Simulation summary

Compound, Space group, Method, Resistivity at 300 K [μΩ cm]
SrMgPd2Zn, "I-4m2, no. 119", r²SCAN, 9.6
Y2CdCu3, P4mm, r²SCAN, 21.6